Calculated properties

Hf3Mo2Se9Te (P3m1), at 2 GPa by BEEF-vdW => calculated Eg 0.00 eV
In2Ga2Al3Sb7 (R3m) by GGA-PBEsol => average volume per atom 30.6 Å^3/atom
SrAl2SnO6 (P-3m1) by rev-vdW-DF2 => effective mass of electrons 0.38 m_0
Ge5Se7 (C2/m), +3% uniaxial strain along [100], other dimensions held by GGA-PBEsol => energy relative to the unstrained structure 3.099 meV atom⁻¹, uniaxial stress (tension positive) 1.687 GPa
Zr2MnRh (P4/mmm), P4/mmm order with 67% unlike pairs by MACE-MPA-0 (machine-learned potential) => E_rel (reference: P4/mmm ordering, 33% unlike pairs) 41.63 meV atom⁻¹
titanium diselenide (TiSe2) (R-3m), at 8 GPa by rev-vdW-DF2 => electronic density of states near the Fermi level (within about 0.2 eV) 0.357 states/eV per atom, average Fermi velocity 5.050 10⁵ m/s
Au3SbO4 (P-43n) by vdW-DF-cx => electronic density of states near the Fermi level (within about 0.4 eV) 0.542 states/eV per atom
ordered Mg0.1Cd0.3Zn0.6S (Pm) by BLYP => effective mass of electrons 0.17 m_0